First-principles data

perovskite NbCaO₃
functional: HSE
mean density of states in a window of roughly ±0.4 eV centred on EF: 0.287 states/eV per atom

Fe₂MnScC in P4/mmm
functional: GGA-PBEsol
mean density of states in a window of roughly ±0.4 eV centred on EF: 0.957 states/eV per atom
largest local magnetic moment (spin contribution): 1.478 Bohr magnetons